formula, method, E_g^PBE0 [eV]
InAgRb2Cl6 double perovskite, PBE0, 3.03